interstitial F near the a-HfO₂/a-InGaZn₄O₇ interface, 0.4 Å into the amorphous InGaZn4O7 from interface 2, bonded to 2 Hf at charge +1, bonded to 1 Hf at charge -1
functional: HISS
remark: one site in one model; shallow levels aren't counted; includes a wider rearrangement of the stack; the defect moves or rebonds away from this site; its depth differs with its charge
stable charge state at the a-InGaZn₄O₇ VBM: 1 e
stable charge state at the CBM of amorphous InGaZn₄O₇: -1 e

N-on-O substitutional defect near the amorphous Al₂O₃/amorphous InGaZn₄O₇ heterointerface, 6.4 Å into the amorphous InGaZn4O7 from interface 1
functional: HISS
remark: one site in one model; shallow levels aren't counted; a nearby site is lower; a lower state of another sort isn't counted; includes a wider rearrangement of the stack; a more oxidized form may be more stable
stable charge state at the a-InGaZn₄O₇ VBM: 5 e